With PBE, we obtain for CoRu3Si4 (space group Pm, No. 6) (+1.5% uniaxial strain along [100], other dimensions held) a magnetic moment per atom of 0.07 μ_B/atom.
Calculations on TiVO4 (space group Pmn21, No. 31) with LDA yield a magnetic moment per atom of 0.17 μ_B/atom.
With LDA, we obtain for Mn4Se3Te (space group Pmm2, No. 25) (-2.4% uniaxial strain along [100]) a magnetic moment per atom of 0.00 μ_B/atom.
With LAK, we obtain for CrNbVN3 (space group P-6, No. 174) a magnetic moment per atom of 0.24 μ_B/atom.